First-principles data

WNbP2Br2 in P-6m2 was studied in r2SCAN+rVV10, where its density of states within about 0.2 eV of the Fermi level equals 0.694 states/eV per atom.

Within r²SCAN, Nb3VCN3 in Pmm2 (+2% strain along the [010] axis, no transverse cell relaxation) is found to have a density of states within about 0.2 eV of the Fermi level of 0.550 states/eV per atom.

Within WC, Hf3ZrCN3 in R3m is found to have a density of states within about 0.2 eV of the Fermi level of 0.292 states/eV per atom.

Within r²SCAN, CsCl-type RuSi in Pm-3m (remark: doubtful) is found to have a density of states within about 0.2 eV of the Fermi level of 0.102 states/eV per atom.

Within PBE, SiSn in P6_3/mmc is found to have a density of states within about 0.2 eV of the Fermi level of 0.522 states/eV per atom, a mean Fermi velocity of 9.463 10⁵ m/s and an energy relative to the P2/c structure of 104.8 meV/atom.

Within r²SCAN, Na6GeS in P-6m2 is found to have a density of states within about 0.2 eV of the Fermi level of 0.229 states/eV per atom.

Ta5Nb in Pmm2 was studied in PBEsol, where its density of states within about 0.2 eV of the Fermi level equals 0.991 states/eV per atom.

Cu3CTe in Amm2 was studied in WC, where its density of states within about 0.2 eV of the Fermi level equals 0.505 states/eV per atom.

Within LDA, RbLaSn2S6 in P4/mmm is found to have a density of states within about 0.2 eV of the Fermi level of 0.184 states/eV per atom.

Within optB88-vdW, PtSTe in P3m1 is found to have a density of states within about 0.2 eV of the Fermi level of 0.262 states/eV per atom and a mean Fermi velocity of 4.534 10⁵ m/s.

Within r²SCAN, Pd2Au in Immm (+6.75% shear deformation between [100] and [010]) is found to have a density of states within about 0.2 eV of the Fermi level of 1.206 states/eV per atom, an energy relative to the unstrained cell of 15.71 meV/atom and a shear stress of 4.658 GPa.

In2AuBi in F-43m (with the lattice vectors of Li2AuBi) was studied in PBE+D3(BJ), where its density of states within about 0.2 eV of the Fermi level equals 0.396 states/eV per atom.

Within r²SCAN, TaWSi4 in Cmmm (-2.25% strain along the [001] axis, no transverse cell relaxation) is found to have a density of states within about 0.2 eV of the Fermi level of 0.224 states/eV per atom, an energy relative to the unstrained cell of 10.89 meV/atom and a uniaxial stress, positive in tension of -11.27 GPa.

Within PBEsol, WNi in P4/mmm (+1.6% biaxial strain in the (001) plane) is found to have a density of states within about 0.2 eV of the Fermi level of 0.863 states/eV per atom, a mean Fermi velocity of 4.201 10⁵ m/s and a mean in-plane stress, positive in tension of 6.481 GPa.

CaF2-type PtAl2 was studied in PBEsol, where its density of states within about 0.2 eV of the Fermi level equals 0.392 states/eV per atom, its mean Fermi velocity equals 9.924 10⁵ m/s, its shear modulus (Hill average) equals 41.78 GPa, its Young's modulus (Hill average) equals 114.0 GPa, its elastic constant C11 equals 186.8 GPa and its elastic constant C12 equals 116.0 GPa.

MoN in P6_3/mmc was studied in LDA, where its density of states within about 0.2 eV of the Fermi level equals 0.382 states/eV per atom.